{"compound": "triclinic YSiTe₃", "space_group": "P-1, #2", "method": "r2SCAN", "electronic contribution to the dielectric constant from r2SCAN": 7.40}